LDA (VWN) run on tungsten semicarbide (W₂C) (Pbcn, No. 60) (remark: doubtful: it includes the strain energy of another functional's geometry) finished: energy relative to the P-31m phase = -16.88 meV/atom